{"formula": "Pd2Al13", "sg": "P-1", "xc": "r2SCAN meta-GGA", "density [g/cm3]": 4.02, "formation energy with respect to competing phases [meV/atom]": 56, "cohesive energy [eV/atom]": 3.87, "D(EF) [per eV per atom]": 0.33}
{"formula": "BiRu2O6", "sg": "P-31m", "xc": "r2SCAN meta-GGA", "density [g/cm3]": 7.31, "formation energy with respect to competing phases [meV/atom]": 28, "cohesive energy [eV/atom]": 4.71}
{"formula": "Hg2SnSiAs4", "sg": "I-4", "xc": "r2SCAN meta-GGA", "density [g/cm3]": 6.70, "formation energy with respect to competing phases [meV/atom]": 19, "cohesive energy [eV/atom]": 2.59, "D(EF) [per eV per atom]": 0.00}
{"formula": "perovskite strontium cerium oxide", "lab value": "density = 5.854 g/cm³ (perovskite, from unit-cell volume)", "xc": "r2SCAN meta-GGA", "density [g/cm3]": 5.74, "formation energy with respect to competing phases [meV/atom]": 21, "cohesive energy [eV/atom]": 6.29}
{"formula": "Li3YIn4", "sg": "R-3m", "xc": "r²SCAN+rVV10", "density [g/cm3]": 5.61, "formation energy with respect to competing phases [meV/atom]": 53, "cohesive energy [eV/atom]": 2.88, "D(EF) [per eV per atom]": 0.38}
{"formula": "CuGeAsS", "sg": "Pmn21", "xc": "r2SCAN meta-GGA", "density [g/cm3]": 5.02, "formation energy with respect to competing phases [meV/atom]": -15, "cohesive energy [eV/atom]": 3.66}
{"formula": "Cd4Se3S", "sg": "Pmn21", "xc": "r²SCAN+rVV10", "density [g/cm3]": 5.42, "formation energy with respect to competing phases [meV/atom]": 2, "cohesive energy [eV/atom]": 2.80}
{"formula": "Ga2SiO5", "sg": "Pnnm", "xc": "r2SCAN meta-GGA", "density [g/cm3]": 4.42, "formation energy with respect to competing phases [meV/atom]": 19, "cohesive energy [eV/atom]": 5.49}
{"formula": "PtGeS", "sg": "Pca21", "xc": "r2SCAN meta-GGA", "density [g/cm3]": 9.70, "formation energy with respect to competing phases [meV/atom]": -213, "cohesive energy [eV/atom]": 4.85}
{"formula": "AcPt3", "sg": "P63/mmc", "xc": "r2SCAN meta-GGA", "density [g/cm3]": 16.74, "formation energy with respect to competing phases [meV/atom]": 23, "cohesive energy [eV/atom]": 6.11, "D(EF) [per eV per atom]": 0.60}
{"formula": "Li4Sn2H", "sg": "Cmmm", "xc": "r2SCAN meta-GGA", "density [g/cm3]": 3.82, "formation energy with respect to competing phases [meV/atom]": 12, "cohesive energy [eV/atom]": 2.56, "D(EF) [per eV per atom]": 0.12}
{"formula": "TiP", "sg": "Fm-3m", "lab value": "TiP (hexagonal, P63/mmc): density = 4.08 g/cm³ (298 K)", "xc": "r2SCAN meta-GGA", "density [g/cm3]": 4.23, "formation energy with respect to competing phases [meV/atom]": 97, "cohesive energy [eV/atom]": 5.25, "D(EF) [per eV per atom]": 0.63}